## rutile cell of 16 TiO2 formula units with 2 Ti replaced with Al and 1 O atom removed, lowest arrangement found, stress-free, space group Fmm2, the ideal rutile cell's axes a ≤ b
PBEsol on r²SCAN+rVV10 geometries results
remark: not checked against measurements
⟨Z*aa⟩ of O: -2.73 e
average Born dynamical charge of O along b: -2.73 e
average Born effective charge of O along the c axis: -3.44 e